Calculated properties

| compound | space group | case | method | result |
|---|---|---|---|---|
| CaGa<sub>2</sub>Si<sub>2</sub> | P-3m1 | - | hybrid DFT (HSE06) | softest optical mode frequency at q = 0 (negative if unstable) 43.88 cm-1 |
| Sn<sub>3</sub>Ge<sub>8</sub>Si | P3m1 | +4.5% shear strain between [11-20] and [0001] | PET-MAD-S 1.6 (machine-learned potential) | softest optical mode frequency at q = 0 (negative if unstable) 33.29 cm-1 |
| Ba<sub>3</sub>Ca<sub>2</sub>SnS<sub>6</sub> | C2 | - | MACE-MPA-0 (machine-learned potential) | softest optical mode frequency at q = 0 (negative if unstable) 51.90 cm-1 |
| KNaTl<sub>2</sub>I<sub>4</sub> | P2/m | -3% uniaxial strain along [100] | DFT (r2SCAN) | softest optical mode frequency at q = 0 (negative if unstable) 20.59 cm-1; average high-frequency dielectric constant 3.892; n<sub>avg</sub> (long-wavelength limit, mean over directions) 1.973 |